{"formula": "Ir2ZnGa", "sg": "Fm-3m", "case": "Ge substituting for Ga, 1 in 8", "xc": "DFT (r2SCAN)", "near-Fermi-level density of states (DOS, window half-width ≈ 0.4 eV) [states/eV per atom]": 0.244}
{"formula": "platinum cobalt oxide (PtCoO2)", "sg": "R-3m", "xc": "AM05", "near-Fermi-level density of states (DOS, window half-width ≈ 0.4 eV) [states/eV per atom]": 0.302}
{"formula": "Sr8PtBi5", "sg": "I-4", "case": "neutral Sr vacancy (9-fold site), 28-atom cell", "xc": "HISS", "near-Fermi-level density of states (DOS, window half-width ≈ 0.4 eV) [states/eV per atom]": 0.116}
{"formula": "Y2Co4Si3P", "sg": "P4mm", "case": "Al atom occupying a Co lattice site (Al(Co)) (next to 4 Si), on 1 of 16 sublattice sites", "xc": "optPBE-vdW", "near-Fermi-level density of states (DOS, window half-width ≈ 0.4 eV) [states/eV per atom]": 0.636, "spin polarization near the Fermi level [%]": 7.14, "net μ_spin per cell [μ_B]": 2.24, "max. atomic spin moment m_s [μ_B]": 0.320}
{"formula": "Mo4Cr intermetallic", "sg": "I4/m", "case": "neutral vacancy on the Mo sublattice (V(Mo)), cell size N_atoms = 25", "xc": "DFT (LDA)", "near-Fermi-level density of states (DOS, window half-width ≈ 0.4 eV) [states/eV per atom]": 0.727}
{"formula": "L10 TiAl", "xc": "SCAN", "near-Fermi-level density of states (DOS, window half-width ≈ 0.4 eV) [states/eV per atom]": 0.788}
{"formula": "CrAl", "sg": "P4/nmm", "case": "neutral Al vacancy, 32-atom cell", "xc": "hybrid DFT (HSE06)", "near-Fermi-level density of states (DOS, window half-width ≈ 0.4 eV) [states/eV per atom]": 0.366}
{"formula": "Zn4Al3", "sg": "P63/m", "xc": "DFT (PBEsol)", "near-Fermi-level density of states (DOS, window half-width ≈ 0.4 eV) [states/eV per atom]": 0.338}
{"formula": "NbCr4Ga", "sg": "F-43m", "xc": "HSEsol", "near-Fermi-level density of states (DOS, window half-width ≈ 0.4 eV) [states/eV per atom]": 0.360}
{"formula": "vanadium gallium germanide (V5GaGe2)", "sg": "I4/mcm", "xc": "DFT (r2SCAN)", "near-Fermi-level density of states (DOS, window half-width ≈ 0.4 eV) [states/eV per atom]": 0.770}
{"formula": "nickel silicide (Ni17Si)", "sg": "C2/m", "case": "middle one of the dopant pairs", "xc": "DFT (PBEsol)", "near-Fermi-level density of states (DOS, window half-width ≈ 0.4 eV) [states/eV per atom]": 1.528, "spin polarization near the Fermi level [%]": -54.78, "net μ_spin per cell [μ_B]": 16.74, "max. atomic spin moment m_s [μ_B]": 0.643, "pair interaction energy E_int (negative values indicate attraction) [eV]": -0.050}
{"formula": "Sc3Te2Se2", "sg": "P-1", "case": "Y atom occupying a Sc lattice site (Y(Sc)) (next to 3 Se and 3 Te), on 1 of 12 sublattice sites", "xc": "r2SCAN+D3(BJ)", "near-Fermi-level density of states (DOS, window half-width ≈ 0.4 eV) [states/eV per atom]": 0.360}